MACE-MPA-0 (machine-learned potential) gives Cd substituting for Al (site 1 of 2) in ScAlN2 (P-3m1) (1 in 12) an energy of substitution of 5.14 eV.
LDA predicts that a substitutional Cd impurity at the Al site (Cd(Al)) in Al4CuPt (No. 97) (1 in 16) has an energy of substitution of 0.75 eV.
LDA gives W substituting for Ta in ferroelectric LiTaO3 (R3c) (1 in 8) (remark: doubtful: it includes the strain energy of another functional's geometry) an energy of substitution of 3.40 eV.
PET-OMAD-S (machine-learned potential) gives a substitutional Ga impurity at the Ge site (Ga(Ge)) (5-fold site) in Be2CaGe2 (No. 67) (1 in 12) an energy of substitution of 0.62 eV.
PET-OMat-S+D3(BJ) (machine-learned potential) predicts that a substitutional In impurity at the Zn site (In(Zn)) in ordered Mg0.75Zn0.25O (No. 221) (1 in 4) has an energy of substitution of 2.34 eV.
PBE+D3(BJ) predicts that Ti substituting for Al (site 3 of 3) in Tl3Al3Se5Te (Cm) (1 in 9) has an energy of substitution of 0.72 eV.
PBE+D3(BJ) predicts that a substitutional Ta impurity at the W site (Ta(W)) in ordered W0.5Mo0.5SSe (No. 156) (1 in 4) has an energy of substitution of -0.67 eV.
PBEsol predicts that Cu substituting for Mg (site 2 of 3) in Mg3Zn5O8 (Pm) (1 in 6) has an energy of substitution of 5.10 eV.
WC predicts that a substitutional Ga impurity at the Ge site (Ga(Ge)) (site 1 of 2) in ordered Sn0.25Ge0.5Si0.25O2 (No. 35) (1 in 4) (remark: doubtful: it includes the strain energy of another functional's geometry) has an energy of substitution of 0.59 eV.
PBEsol predicts that a substitutional Au impurity at the Ni site (Au(Ni)) in FeNiSb (No. 160) (1 in 8) has an energy of substitution of 1.13 eV.
r2SCAN predicts that a substitutional Cd impurity at the Ga site (Cd(Ga)) in ordered Al0.25Ga0.75Sb (No. 215) (1 in 12) (remark: doubtful) has an energy of substitution of 0.61 eV.
LDA gives a substitutional As impurity at the S site (As(S)) in MoSTe (No. 164) (under -0.8% of biaxial strain in the (0001) plane (on the ordered crystal's own axes), 1 in 8) (remark: doubtful: it includes the strain energy of another functional's geometry) an energy of substitution of 1.58 eV.